a free-standing (011) film of 7 cation layers cut from antipolar orthorhombic (Pbca) Hf0.5Zr0.5O2, indexed on a 10.0 × 5.2 × 5.1 Å cell, Hf and Zr in alternate planes, bare / r²SCAN+rVV10 (remark: not checked against measurements) / ⟨M–O⟩ bond length of 2-coordinated O at the higher-vacuum-level termination: 2.00 angstrom / average net Bader charge of O with 2 cation neighbors at the face with the higher E_vac: -1.26 e / ⟨M–O⟩ bond length of 3-coordinated O at the higher-vacuum-level termination: 2.14 angstrom / average net Bader charge of O with 3 cation neighbors at the face with the higher E_vac: -1.32 e
a free-standing (010) film of 5 cation layers cut from polar orthorhombic (Pca21) ZrO2, polar axis c, bare / r²SCAN+rVV10 (remark: not checked against measurements; it may have no barrier to the lower form; only metastable) / average M–O_2c bond length at the lower-vacuum-level surface: 2.04 angstrom / mean Bader partial charge of O with cation coordination number 2 at the lower-vacuum-level termination: -1.27 e / average M–O_3c bond length at the lower-vacuum-level surface: 2.12 angstrom / mean Bader partial charge of O with cation coordination number 3 at the lower-vacuum-level termination: -1.34 e
free-standing (110) slab of nonpolar orthorhombic (Pbcn) HfO₂ with 6 cation layers, indexed on a 4.9 × 5.7 × 5.2 Å cell, bare / r²SCAN+rVV10 (remark: not checked against measurements) / ⟨M–O⟩ bond length of 2-coordinated surface O atoms: 1.99 angstrom / average Bader charge on surface O atoms bonded to 2 cations: -1.25 e / ⟨M–O⟩ bond length of 3-coordinated surface O atoms: 2.08 angstrom / average Bader charge on surface O atoms bonded to 3 cations: -1.34 e